DFT results

Task: estimate the r²SCAN result for N substituting for As in In3AlP2As2 (Amm2) (1 in 8).
Answer: theoretical largest gap near EF 0.508 eV and theoretical HOMO-LUMO energy gap ΔEHL 0.508 eV